Computed values

* isolated slab with 6 metal-atom layers built from bulk antipolar Pbca Hf0.5Zr0.5O2 in the (100) orientation, indices based on a 10.0 × 5.2 × 5.1 Å unit cell, layered Hf/Zr ordering, 1 adsorbed HCl per face, 27 Å² surface cell: r2SCAN on r2SCAN+rVV10 geometries (remark: not checked against measurements) surface energy (mean of both faces, relative to the crystal and free HCl at 0 K) 0.77 J m-2, ΔE vs. bulk m-phase (P21/c) and free HCl at 0 K 253.3 meV per cation, parent bulk phase energy with the monoclinic (P21/c) bulk set to zero 40.9 meV per cation
* a free-standing (100) film of 2 cation layers cut from antipolar orthorhombic (Pbca) HfO2, indexed on a 10.0 × 5.2 × 5.0 Å cell, bare: one-shot HSE06 on r2SCAN+rVV10 orbitals and geometries (remark: not checked against measurements; it may have no barrier to the lower form; only metastable) surface energy (mean of both faces) 1.78 J m-2, relative energy with the bulk monoclinic (P21/c) phase set to zero 1521.6 meV per cation